Computed values

RPBE//rev-vdW-DF2 run on elementary step *Rh(hfac)(CO)2 → *Rh(CO)2 + *hfac over Rh(211), hfac: hexafluoroacetylacetonate (remark: DFT didn't follow the whole path) finished: activation barrier relative to the adsorbed reactant = 0.55 eV, apparent activation energy relative to the gas-phase reactant = -0.80 eV
r2SCAN+rVV10//rev-vdW-DF2 run on reaction Al(acac)(CH3)2* → Al(CH3)2* + acac* on Ru(0001), acac: acetylacetonate (remark: the same calculation in rev-vdW-DF2 missed its lab check; a pose with a barely broken bond is lower; only an estimate, as no saddle converged; further bonds break past the saddle) finished: activation barrier relative to the adsorbed reactant = 1.20 eV
optB88-vdW//rev-vdW-DF2 run on the reaction CH3CH(CH3)NC(CH2)NCH(CH3)CH3* → CH3CH(CH3)NCCH2* + CH3CH(CH3)N* on Si-terminated NiSi2(111) (remark: the same calculation in rev-vdW-DF2 missed its lab check) finished: activation barrier relative to the adsorbed reactant = 0.93 eV
r2SCAN+rVV10//rev-vdW-DF2 run on reaction HiPr-amd* → iPr-amd* + H* on Co/Si-terminated CoSi2(110), HiPr-amd: N,N'-diisopropylacetamidine, iPr-amd: N,N'-diisopropylacetamidinate (remark: the same calculation in rev-vdW-DF2 missed its lab check) finished: activation barrier relative to the adsorbed reactant = 0.77 eV, apparent activation energy relative to the gas-phase reactant = -1.27 eV